Simulation summary

Q: What does r²SCAN give for YAlSi (Cmcm)?
A: The smallest principal plasma frequency is 3.15 eV, the free-carrier plasma frequency along the direction where it is highest is 5.06 eV, the root mean square Fermi velocity is 7.04 10⁵ m/s, the ρ_0λ is 19.6 10⁻¹⁶ Ω m², the resistivity–mean free path product along the most favorable axis is 13.4 10⁻¹⁶ Ω m² and the ρλ figure of merit along the least favorable axis is 34.0 10⁻¹⁶ Ω m².

Q: What does GGA-PBEsol give for GaPtSr2Ge2 (P-6m2)?
A: The smallest principal plasma frequency is 0.74 eV, the free-carrier plasma frequency along the direction where it is highest is 4.18 eV, the root mean square Fermi velocity is 6.42 10⁵ m/s, the ρ_0λ is 31.7 10⁻¹⁶ Ω m², the resistivity–mean free path product along the most favorable axis is 22.4 10⁻¹⁶ Ω m² and the ρλ figure of merit along the least favorable axis is 187.5 10⁻¹⁶ Ω m².